compound  case  functional  remark  final-state energy relative to the isolated neutral site and gas-phase H2O [eV]
ordinary In–O bond in the vicinity of the interface of amorphous Al2O3 on amorphous InGaZnO4  3.3 Å into the amorphous InGaZnO4 from interface 2, total charge 0, reaction: In-O + H2O → In-OH + H-O  HSE06  one path at one site in one model; may include a change elsewhere in the stack; the products have a lower arrangement; not checked against measurements  0.42
ordinary Al–O bond in the vicinity of the interface of amorphous Al2O3 on amorphous SiO2  0.6 Å into the amorphous Al2O3 from interface 1, total charge 0, reaction: Al-O + H2O → Al-OH + H-O  HSE06  one path at one site in one model; the bonds that change differ from those named; an end point may not be fully relaxed; the path dips below its end; not checked against measurements  -0.09
regular Si-O bond near the interface of SiO2 on the polar faces of GaN  1.3 Å into the amorphous SiO2 from interface 1, the Ga face, (0001), of GaN against SiO2, total charge 0, reaction: Si-O + H2O → Si-OH + H-O  HISS  one path at one site in one model; an end point may not be fully relaxed; the path dips below its end; the products have a lower arrangement; not checked against measurements  -1.17
ordinary Zn–O bond in the vicinity of the interface of amorphous HfO2 on amorphous InGa3Zn2O8  0.3 Å into the amorphous HfO2 from interface 1, total charge 0, reaction: Zn-O + H2O → Zn-OH + H-O  HSE06  one path at one site in one model; an end point may not be fully relaxed; the path dips below its end; not checked against measurements  0.51
ordinary Si–O bond in the vicinity of the interface of amorphous SiO2 on amorphous InGaZnO4  0.1 Å into the amorphous InGaZnO4 from interface 2, total charge 0, reaction: Si-O + H2O → Si-OH + H-O  RPBE  one path at one site in one model; the products have a lower arrangement; not checked against measurements  1.78